Calculated properties

We ran DD-PBE0 on HSE06 geometries on the Mn_Si defect in zinc blende SiGe (space group #216) (an ordered alloy, charge 0, spin 3/2, about C3v symmetry, nucleus: Ge with 3 Si at 2.37 to 2.40 Å and 1 Mn at 2.51 Å, 2.51 Å from the atom with the most spin, mean of 3 alike) (remark: may be spin-contaminated; sensitive to the k-mesh; the isotropic part lacks core polarization) and found that its isotropic ⁷³Ge hyperfine coupling a is 11.9 MHz and its axial ⁷³Ge hyperfine coupling b (A∥ = a + 2b) is 2.96 MHz.
When C on Ge's site next to a vacancy of Ge in diamond-cubic Ge (space group Fd-3m) (at the measured lattice, charge -1, spin 1/2, about Cs symmetry, nucleus: Ge with 4 Ge at 2.44 to 2.48 Å, 3.55 Å from the atom with the most spin, mean of 2 alike) is calculated with HSE06 (remark: sensitive to the k-mesh; rough, as it's sensitive to the k-mesh; the isotropic part lacks core polarization), the isotropic ⁷³Ge hyperfine coupling a is -14.8 MHz and the axial ⁷³Ge hyperfine coupling b (A∥ = a + 2b) is -2.89 MHz.
We ran HSE06 on a nearest-neighbor Ga_Ge–Si_Ge pair in rutile germania (space group #136) (charge 0, spin 1/2, about Cs symmetry, nucleus: Ge with 6 O at 1.83 to 2.05 Å, 2.05 Å from the atom with the most spin) (remark: the isotropic part lacks core polarization) and found that its isotropic ⁷³Ge hyperfine coupling a is 4.32 MHz and its axial ⁷³Ge hyperfine coupling b (A∥ = a + 2b) is 0.16 MHz.
When Ge on Si's site next to interstitial Li in α-quartz SiO2 (space group P3221) (charge 0, spin 1/2, about C1 symmetry, nucleus: Ge with 4 O at 1.78 to 2.01 Å, part of the defect and with the most spin) is calculated with HSE06 (remark: this charge is never the stable one; the isotropic part lacks core polarization), the isotropic ⁷³Ge hyperfine coupling a is -823 MHz and the axial ⁷³Ge hyperfine coupling b (A∥ = a + 2b) is -13.1 MHz.
We ran HSE06 on a nearest-neighbor Ge_Al–Zr_Al pair in corundum (aluminum oxide) (charge -1, spin 1/2, about C3 symmetry, nucleus: Ge with 3 O at 2.00 to 2.01 Å, part of the defect and with the most spin) (remark: the isotropic part lacks core polarization) and found that its isotropic ⁷³Ge hyperfine coupling a is -199 MHz and its axial ⁷³Ge hyperfine coupling b (A∥ = a + 2b) is -27.0 MHz.
When Al on Si's site next to Ge on Si's site in 4H-SiC (space group P63mc) (4H polytype, charge 0, spin 1/2, on the hexagonal site of Si and the hexagonal site of Si, about C1 symmetry, nucleus: Ge with 4 C at 1.95 to 1.98 Å, part of the defect, 4.84 Å from the atom with the most spin) is calculated with DD-PBE0 on HSE06 geometries (remark: probably depends on the cell's size; the isotropic part lacks core polarization), the isotropic ⁷³Ge hyperfine coupling a is 9.00 MHz and the axial ⁷³Ge hyperfine coupling b (A∥ = a + 2b) is -1.57 MHz.
We ran HSE06 on a nearest-neighbor Ge_Ga–Li_Ga pair in gallium nitride (charge 0, spin 1/2, about Cs symmetry, nucleus: Ge with 4 N at 1.83 to 1.89 Å, part of the defect, 5.12 Å from the atom with the most spin) (remark: the isotropic part lacks core polarization) and found that its isotropic ⁷³Ge hyperfine coupling a is 0.02 MHz and its axial ⁷³Ge hyperfine coupling b (A∥ = a + 2b) is -0.07 MHz.
We ran HSE06 on Ge on Zr's site next to N on O's site in monoclinic ZrO2 (space group P21/c) (charge 0, spin 1/2, on the O site with 3 Zr at a mean 2.09 Å, about C1 symmetry, nucleus: Ge with 5 O at 1.86 to 2.07 Å and 1 N at 1.93 Å, part of the defect, 1.93 Å from the atom with the most spin) (remark: this charge is never the stable one; the isotropic part lacks core polarization) and found that its isotropic ⁷³Ge hyperfine coupling a is 24.2 MHz and its axial ⁷³Ge hyperfine coupling b (A∥ = a + 2b) is 0.49 MHz.
When the Ge_Mg defect in magnesium oxide (charge +1, spin 1/2, about Oh symmetry, nucleus: Ge with 6 O at 2.07 to 2.11 Å, part of the defect and with the most spin) is calculated with r2SCAN on HSE06 geometries (remark: this charge is never the stable one; the isotropic part lacks core polarization), the isotropic ⁷³Ge hyperfine coupling a is -1462 MHz and the axial ⁷³Ge hyperfine coupling b (A∥ = a + 2b) is 0.00 MHz.
We ran r2SCAN on HSE06 geometries on a nearest-neighbor Ge_Al–Mg_Al pair in aluminum nitride (charge -1, spin 1/2, about C1 symmetry, nucleus: Ge with 4 N at 1.90 to 2.00 Å, part of the defect and with the most spin) (remark: this charge is never the stable one; the isotropic part lacks core polarization) and found that its isotropic ⁷³Ge hyperfine coupling a is -512 MHz and its axial ⁷³Ge hyperfine coupling b (A∥ = a + 2b) is -9.16 MHz.